PBEsol+DMFT gives Sc3RhCo2 (I4/mmm) a largest lasting magnetic moment of any d shell in the paramagnetic regime of 0.266 μ_B, a largest instantaneous d-shell magnetic moment of 1.440 μ_B and a quasiparticle mass enhancement factor m*/m$_b$ of 1.464.